First-principles data

Calculations on a bilayer of α-In2Se3-type In2Te3 (fourfold side down) on α-In2Se3-type In2Te3 (fourfold side up) in AcBbA AcCbA stacking (stacking order: bottom → top, anions: uppercase) with LDA (remark: not checked against measurements) yield an energy relative to AcBbA BaAcB stacking of 101.33 meV per unit cell and an interlayer spacing between the facing atomic planes of 4.080 Å.